{"formula": "HfTa2Ru3", "sg": "P4/mmm", "xc": "optB88-vdW", "DOS near EF (about ±0.2 eV) [states/eV per atom]": 1.099}